DFT results

- monoclinic YNa3Br6 (space group #14): r2SCAN+rVV10 lowest optical vibration 20 cm⁻¹, highest vibration at Γ, with the longitudinal shift 241 cm⁻¹, frequency of Na in step with its own copies 136 cm⁻¹
- monoclinic NbCl4 (space group #12): r2SCAN+rVV10 lowest optical vibration 51 cm⁻¹, highest vibration at Γ, with the longitudinal shift 444 cm⁻¹